Computed values

Calculations on the aqueous-phase Si-Si bond-breaking reaction of HF with Si(OH)<sub>3</sub>-Si(SiH<sub>3</sub>)(GeH<sub>3</sub>)<sub>2</sub> (a model compound for SiGe) (associative pathway, 3 additional explicit waters, etchant concentration 1 mol/L) with B3LYP-D4/C-PCM (remark: this method missed its lab check) yield a free energy difference at 25 °C between the two points that fix the ωB97M-V barrier (upper minus lower) of 76.3 kJ mol⁻¹.
With r2SCAN+rVV10, we obtain for a parallel-plate capacitor of wurtzite-type Ga<sub>0.67</sub>Sc<sub>0.33</sub>N(0001) with both Au(111) plates grounded (film: 8 cation layers, single domain, alloy ordering: zigzag minority-cation chains, electrodes: FCC Au strained to film, interfaces: abrupt) (remark: the same calculation in HSE06 missed its lab check) an electron Schottky barrier height with polarization pointing away from the interface of 2.34 eV, an electron injection barrier at the electrode to which the polarization points of 1.79 eV, a hole barrier height for polarization directed away from the interface of 1.11 eV and a hole injection barrier at the electrode to which the polarization points of 1.66 eV.
Calculations on a shorted capacitor of polar (Pca21) Hf0.5Zr0.5O2 (111) between Ru(0001) electrodes (6 cation planes thick, ordered alloy, hcp Ru strained to fit the film, abrupt single-domain model, polarization counted from cubic fluorite, with Mg in place of all the outermost cations and 1 O removed for each outermost cation at its top interface, polarized toward the top interface) with PBEsol on r2SCAN+rVV10 geometries (remark: not checked against measurements) yield a ΔΦ<sub>Bn</sub> (top interface, vs. stoichiometric interface) of 0.25 eV.
Calculations on the reaction cyclo[CH(SiH2)CHCHCHCH]* → (Cp)* + SiH2* on Mo/Si-terminated tetragonal MoSi2(110) with harmonic transition-state theory on r2SCAN+rVV10//rev-vdW-DF2 (remark: the same calculation in rev-vdW-DF2 missed its lab check on barriers) yield a lg(k<sub>fwd</sub>/s⁻¹) at 200 °C of 5.4, a lg(k<sub>fwd</sub>/s⁻¹) at 300 °C of 6.9, a lg(k<sub>fwd</sub>/s⁻¹) at 400 °C of 7.9 and a 300 °C reverse rate constant per site at unit coverages, log10(k/s⁻¹) of 6.9.
Calculations on Au on Si's site next to interstitial Li in diamond cubic Si (Fd-3m) (charge -2, C3v symmetry) with r²SCAN yield a bond length r(Li–Au) at the defect centre (64-site cell, one-point Brillouin-zone sampling) of 2.404 Å and a total magnetic moment (spin contribution) of 0 μ_B.
With r2SCAN ΔSCF on r2SCAN+rVV10 geometries, we obtain for an N atom (in C6H18N3Zr; bonded to 2 C and Zr, and to Al of the surface) of the adsorbed product of the step O-H* + Zr(NMe2)4 → O-Zr(NMe2)3* + HNMe2 on chlorinated (0001) surface of α-Al<sub>2</sub>O<sub>3</sub> carrying 5.1 terminal (singly bonded) Cl and 5.1 bridging OH per nm² (coverage = 0.73/nm2) (remark: its lab check passed, but had no case like this; the product may have lower forms) an E<sub>B</sub>(N 1s) (adsorbate-free surface E<sub>vac</sub> = 0, calibrated to one experimental line) of 405.82 eV.
Calculations on the cleavage of the Si–Ge bond by aqueous F⁻ in the SiF<sub>3</sub>-Ge(GeH<sub>3</sub>)<sub>3</sub> cluster model of SiGe (associative pathway, 3 additional explicit waters, etchant concentration 1 mol/L) with r2SCAN-D4/SMD//B3LYP-D4 (remark: this method missed its lab check) yield a ΔG of the first intermediate (adduct) vs. separated reactants at 25 °C of -21.2 kJ mol⁻¹, a free energy of the second transition state (formation of the Si–O bond) relative to the isolated reactants at 25 °C of -2.5 kJ mol⁻¹, a ΔG(IM2) relative to isolated reactants (adduct, T = 25 °C) of -20.2 kJ mol⁻¹, a ΔG(TS3, Si–Ge cleavage) vs. separated reactants at 25 °C of -1.6 kJ mol⁻¹, a free-energy change for forming the third intermediate (cleaved bond, new group at the reaction centre) from the separated reactants at 25 °C of -17.9 kJ mol⁻¹ and a ΔG(TS4) vs. separated reactants (H transfer, 25 °C) of -18.5 kJ mol⁻¹.
Calculations on an In atom (bonded to 6 O; to 5 O without the defect; 2.77 Å from the defect) at interstitial H (charge -1; as a hydroxyl; nearest metals Zn at 2.5 Å, Zn at 2.6 Å, In at 2.7 Å, In at 2.8 Å and In at 2.9 Å) in amorphous In-Zn oxide (In:Zn = 2:1) with LAK on r2SCAN geometries (remark: such values missed their lab check, which had only other elements; a learned potential made the glass; metals trap two of the electrons, and in HSE06 such forms are almost never as stable as charge +1; includes a lasting rearrangement of the glass; the sign means little, as η is near 1) yield a ¹¹⁵In quadrupolar coupling constant C_Q of -187 MHz.
With harmonic transition-state theory on RPBE//rev-vdW-DF2, we obtain for Co(PF<sub>3</sub>)(ads) → Co(ads) + PF<sub>3</sub>(ads) on CoSi<sub>2</sub>(110) with mixed Co/Si termination a lg(k<sub>fwd</sub>/s⁻¹) at 200 °C of 3.7, a lg(k<sub>fwd</sub>/s⁻¹) at 300 °C of 5.2, a lg(k<sub>fwd</sub>/s⁻¹) at 400 °C of 6.3 and a 300 °C reverse rate constant per site at unit coverages, log10(k/s⁻¹) of 3.2.
With r2SCAN with semicore states, we obtain for an O atom (bonded to 1 Ga and 2 Zn at 1.85 to 1.92 Å) (the lower in coupling of 2 such) in amorphous mixed oxide of indium, gallium and zinc in the atomic proportions 1:3:6 (non-defective cell, melt-quench realization 6) (remark: such values missed their lab check; a learned potential made the glass) a C_Q (e²qQ/h) of ¹⁷O of 5.36 MHz.
With ωB97M-V/SMD//B3LYP-D4, we obtain for the aqueous cleavage of the Mo-O bond of MoO2(OH)-OMoO2OH (a cluster model of MoO3) by water (2 further explicit waters, in pure water, hydrolysis) (remark: this method missed its lab check; includes the metal's uptake of water; the metal may hold too few waters; forms with a further bridge, which can be much lower, were left out) an electronic energy of the reactant complex relative to the isolated reactants of -78.2 kJ mol⁻¹, an E<sub>el</sub>(TS) − ΣE_el(isolated reactants) for Mo–O cleavage of -40.2 kJ mol⁻¹ and a ΔE<sub>el</sub>(separated reactants → product complex) of -42.1 kJ mol⁻¹.
Calculations on a-SiO<sub>2</sub> (1 OH : 6 Si) with a single Rh interstitial (averaged over the lowest-energy site in each cell) with PBEsol on r2SCAN geometries (remark: not checked against measurements; the glass is a bond-switching model; inside a band) yield a transition level ε(+3/+2) measured from the VBM of -0.76 eV.
Calculations on aqueous [Sb(C2O4)(OH)4]⁻ (octahedral, singlet, ligand bound by 2 carboxyl O; ligand, in any protonation state: oxalate) with B3LYP-D4/C-PCM with no outer waters yield a highest normal-mode frequency (harmonic) of 3764 cm^-1.
Calculations on the recoil ejection of SiF2 from the surface of α-quartz SiO<sub>2</sub>(0001), initially bare and closed by siloxane bridges, with 4.9 HF per nm² added (17.77 eV recoil of SiF<sub>2</sub> as a whole along the outward surface normal, 2 Si-O bonds to the surface, Si 1.34 Å below the highest atom, 1.44 nm² cell, 0 K, single trajectory, departing fragment = kicked atoms plus any ligands still attached, minus any atoms that broke away) with r2SCAN molecular dynamics (remark: may be off, as the trajectory didn't conserve energy well) yield a kinetic energy associated with the fragment's normal velocity at 214.95 fs of 0.20 eV, a kinetic energy associated with the fragment's normal velocity at 267.45 fs of 0.34 eV and a kinetic energy associated with the fragment's normal velocity at 325.45 fs of 0.38 eV.
With RPBE, we obtain for 3-atom antimony cluster on the (111) surface of iridium (no reaction with the surface) (remark: the same calculation in r2SCAN+rVV10 missed its lab check) a relative energy of the upright or heaped isomer with respect to the flat-lying isomer of 2.91 eV.
Calculations on an interfacial O-vacancy–NH complex at the monoclinic HfO<sub>2</sub>(001)/amorphous SiO<sub>2</sub> interface (2.0 angstroms inside the SiO<sub>2</sub> (amorphous) from interface 1) with HSE06 (remark: one site in one model; includes a wider rearrangement of the stack; not checked against measurements) yield a binding energy (positive if bound) relative to a free NH radical (Fermi level at the VBM of monoclinic HfO2) of 4.25 eV.
With r²SCAN, we obtain for P_Al substitutional defect at the coincidence-site interface of IrAl(110) and Ta-terminated WC-structured TaN(0001) (1 solute per 1.14 nm², 9:16 surface unit cell match, twist angle 5.9°, TaN strain -0.4% and -4.2%) (remark: this method missed its lab check; an idealized interface, with no sites tried inside the TaN; the host has moments that may be an artifact; the conductor would break within itself first) an effect of solute on work of separation, per solute atom, Rice-Wang (positive = cohesion-enhancing, negative = embrittling), IrAl-side fracture surface carrying the solute of -0.73 eV and an areal change in work of separation caused by the solute (negative if embrittling), solute on the IrAl fracture surface of -0.10 J/m2.
Calculations on an O vacancy holding one H (charge 0; as H on metal; the missing O was bonded to 2 Ga and 1 Zn; nearest metals Zn at 1.8 Å, Ga at 2.0 Å, Ga at 2.8 Å, Ga at 3.7 Å and Ga at 4.0 Å) in low-density a-InGaZnO<sub>4</sub> (ρ = 5.24 g/cm³) with HSE06 (remark: not checked against measurements; a learned potential made the glass) yield an E(q) − [E(q+1) + E(q−1)]/2 (positive means charge state q is never stable) of 1.54 eV.
With r²SCAN, we obtain for an O atom (bonded to 3 In; 3.90 Å from the defect) at interstitial H (charge +1; as a hydroxyl; nearest metals Zn at 2.5 Å, Zn at 2.5 Å, In at 2.7 Å, In at 3.0 Å and In at 3.0 Å) in amorphous In-Zn oxide (In:Zn = 1:1) (remark: such values missed their lab check; a learned potential made the glass) a C_Q (e²qQ/h) of ¹⁷O of 3.60 MHz and an asymmetry parameter of the nuclear quadrupole interaction of 0.30.
With HSE06 on r2SCAN+rVV10 geometries, we obtain for barium and niobium co-doped o-Hf<sub>0.5</sub>Zr<sub>0.5</sub>O<sub>2</sub> (Pbcn), dopant contents 6.25% Ba and 12.5% Nb of cation sites (no applied stress, one SQS realization with cell contents Hf<sub>13</sub>Zr<sub>13</sub>Nb<sub>4</sub>Ba<sub>2</sub>O<sub>64</sub>) (remark: not checked against measurements) a theoretical band gap E<sub>g</sub> (counting any defect levels) of 4.59 eV.
Calculations on an O atom (of a hydroxyl; neighbours Zn at 1.99 Å (which has 4 O), Ga at 2.01 Å (4 O), Zn at 2.25 Å (4 O); H at 0.992 Å; 0.99 Å from the defect) at interstitial H (charge +1; as a hydroxyl; nearest metals Zn at 2.4 Å, Ga at 2.4 Å, Zn at 2.6 Å, In at 2.7 Å and Ga at 3.3 Å) in amorphous mixed oxide of indium, gallium and zinc in the atomic proportions 1:1:4 (broadening = 1 eV, energy calibrated to expt. ZnO peak) with r2SCAN with half a core hole (remark: such values missed their lab check; a learned potential made the glass; includes a lasting rearrangement of the glass) yield an O K-edge absorption onset at a cross section of 0.25 Mb of 533.99 eV, a normalized first moment of the O K-edge XAS spectrum over 528–548 eV of 540.21 eV and an O K-edge absorption peak energy (single peak) of 539.2 eV.
With TASK, we obtain for a near-interface V_O plus H for SiO<sub>2</sub> on Si(001) (interface model 3) (0.3 Å from interface 1 on the Si side) (remark: one site in one model; shallow levels aren't counted) an equilibrium charge state at E<sub>F</sub> = E<sub>VBM</sub> of Si of 1 e and a charge state of lowest formation energy at the Si conduction band minimum of -1 e.
Calculations on the Si adatom on Si-terminated MnP-type PdSi(001) (ideal cut, lowest-energy termination) with r²SCAN (remark: this method missed its lab check on pure metals' adatoms; its lowest form is Si vacancy plus 2 × Si adatom; a lower path may exist; a lower form of the defect may exist; may depend on the cell's size; this ideal face wouldn't be stable in equilibrium) yield a barrier height for migration along the [010] direction of 1.19 eV, an energy barrier for migration parallel to [010] from the lowest metastable minimum on the path of 0.69 eV, a TS energy along [010] relative to the unreconstructed defect of 0.98 eV, a hopping barrier across [010] of 1.29 eV, a migration energy perpendicular to [010] referenced to the lowest metastable state on the path of 1.22 eV and a saddle-point energy for hopping across [010], referenced to the unreconstructed defect of 1.07 eV.
With r2SCAN molecular dynamics, we obtain for the recoil ejection of Al from the surface of initially bare Al(110), then modified (added Cl: 4.4 per nm²) (kick along the outward normal to the Al atom, which has 7 Al-Al and 2 Al-Cl bonds to the surface and lies 2.12 Å below the highest atom, 0.90 nm² cell at 0 K) (remark: this method missed its lab check on differences between elements' cohesive energies; it probably has to squeeze past another atom; from the kinematics of one elastic head-on hit from behind, so not a sputtering threshold) a minimum He projectile energy E<sub>min</sub> for the threshold recoil of 22.0 eV, a minimum Ne projectile energy E<sub>min</sub> for the threshold recoil of 10.1 eV, a minimum Ar projectile energy E<sub>min</sub> for the threshold recoil of 10.3 eV, a minimum Kr projectile energy E<sub>min</sub> for the threshold recoil of 13.4 eV, a minimum Xe projectile energy E<sub>min</sub> for the threshold recoil of 17.5 eV and a knock-on threshold (incident electron energy) of 110 keV.
With r2SCAN molecular dynamics, we obtain for the S PKA in tungsten sulfide WS<sub>2</sub> (2H polytype, bonded to 3 W, 168-atom cell at 0 K, r2SCAN+rVV10 lattice, recoil about 3° off [11-20] and 47° from a bonded neighbour, impact parameter 0.2 Å to the S atom 3.2 Å ahead, single trajectory at 24.8 eV recoil energy) a distance of the primary knock-on atom (PKA) from its initial position at 3.71 fs of 0.45 Å, a distance of the primary knock-on atom (PKA) from its initial position at 5.62 fs of 0.67 Å, a distance of the primary knock-on atom (PKA) from its initial position at 8.64 fs of 1.00 Å, a distance of the primary knock-on atom (PKA) from its initial position at 11.93 fs of 1.33 Å, a distance of the primary knock-on atom (PKA) from its initial position at 18.27 fs of 1.85 Å and a distance of the primary knock-on atom (PKA) from its initial position at 26.46 fs of 2.19 Å.
With LAK ΔSCF on r2SCAN geometries, we obtain for a Ga atom (neighbours O at 1.90, 1.92, 1.95 and 2.07 Å; H at 1.60 Å; nearest metal Ga at 2.95 Å; 1.6 Å from the defect) at interstitial H (charge -1; as H on metal; nearest metals Ga at 1.6 Å, Ga at 2.3 Å, Ga at 3.0 Å, Ga at 3.1 Å and Ga at 3.2 Å) in Ga<sub>2</sub>O<sub>3</sub> in the amorphous state (remark: not checked against measurements; a learned potential made the glass; usually not the lowest form at this charge; without the cell's charged background, about 0.2 eV higher per unit of positive charge) a Ga 2p XPS binding energy shift vs. the mean over Ga atoms in the defect-free film of -0.52 eV.
With transition-state theory on r2SCAN+rVV10, we obtain for a single Ti atom adsorbed at an A-type, square-microfaceted step of Cu(111) (remark: this method missed its lab check on barriers; the adatom is metastable, as it's lower once it enters or rearranges the surface; the prefactor is assumed, and may be tenfold off) a per-path rate constant for interlayer exchange down the step at 25 °C of 2100 s⁻¹, a per-path rate constant for interlayer exchange down the step at 100 °C of 120000 s⁻¹, a per-path rate constant for interlayer exchange down the step at 250 °C of 1.3e+07 s⁻¹ and a per-path rate constant for interlayer exchange down the step at 400 °C of 1.7e+08 s⁻¹.
Calculations on one extra Ta atom in tantalum silicide Ta<sub>2</sub>Si (I4/mcm) (in a Si site, the original Si pushed off it) with r2SCAN + dilute-defect thermodynamics (remark: not checked against measurements) yield an E<sub>f</sub>,eff (low T, stoichiometric composition) of 7.75 eV.
Calculations on the aqueous cleavage of the Ge-Si bond of GeH3-SiH3 (a cluster model of SiGe) by acid hydrolysis with H3O⁺ (3 further explicit waters, etchant at 1 mol/L, direct path with no adduct) with PBE0-D3(BJ)/SMD//B3LYP-D4 (remark: this method missed its lab check; ωB97M-V's barriers for Ge and SiGe are far above those from measured etch rates) yield a Gibbs free energy of activation ΔG‡ at 25 °C for the greatest climb from the reactants or any previously reached minimum of 195.3 kJ mol⁻¹ and a log10 of the Eyring rate constant per bond (s⁻¹) at 25 °C and 1 M etchant of -21.4.
With r²SCAN, we obtain for the point defect Re<sub>Mg</sub> in magnesium oxide MgO (spin magnetic moments of 2 and 3 μB in charge states +3 and +2, respectively) (remark: such energies were too low in their lab check) a vertical emission energy for radiative capture of an electron by the defect in charge state +3 of 4.12 eV and an optical ionization energy (vertical) for hole detrapping from charge +3 of 1.57 eV.
Calculations on gaseous GaMeI2 (name: diiodo(methyl)gallium) with binary-encounter-Bethe (BEB) theory on Hartree-Fock orbitals with an ωB97M-V threshold (remark: this method missed its lab check) yield a peak value of the total electron ionisation cross-section Q<sub>ion</sub> of 16.0 Å².
Calculations on an O atom (bonded to 3 In; to 3 In and 1 Ga without the defect; 1.70 Å from the defect) at an O vacancy (charge +2; the missing O was bonded to 4 In; nearest metals In at 2.1 Å, In at 2.2 Å, In at 2.4 Å, In at 2.6 Å and In at 3.5 Å) in amorphous In-Ga oxide (In:Ga = 3:1) with HSE06 on r2SCAN geometries (remark: such values missed their lab check; a learned potential made the glass; the structure isn't a minimum in HSE06) yield a C_Q (e²qQ/h) of ¹⁷O of 5.27 MHz.